Q: What does r2SCAN+D3(BJ) give for CaBa2Cl6 (P-62m, no. 189)?
A: The εs is 10.1.

Q: What does MACE-MPA-0 (machine-learned potential) give for GaAg2EuGe (I4mm, no. 107)?
A: The C44 is 29.11 GPa, the isotropic Poisson ratio (VRH) is 0.319, the aggregate compressional wave velocity VP is 3.390 km/s, the transverse wave speed cT in a polycrystalline solid is 1.748 km/s and the Debye temperature derived from elastic moduli is 209.4 K.

Q: What does DFT (PBEsol) give for NiK4Sb2S8 (P-1, no. 2)?
A: The softest optical mode frequency at q = 0 (negative if unstable) is 35.94 cm-1.

Task: estimate the AM05+U result for SnFeAg2S4 (Fmm2, no. 42).
Answer: net spin moment 0.00 μ_B/atom

Task: estimate the optB88-vdW result for TiSn2S3Se3 (P3m1, no. 156).
Answer: harmonic average of the effective mass of holes over crystal directions 0.779 m₀

Q: What does HSE06 hybrid DFT give for Lu2Sn2O7 (Fd-3m)?
A: The computed direct gap Eg,dir is 4.421 eV.

Task: estimate the rVV10 result for NbSe2 (P63/mmc).
Answer: ΔHf -0.79 eV/atom

Q: What does DFT (PBEsol) give for Al4As3Bi (Amm2, no. 38)?
A: The volume is 24.9 Å³/atom.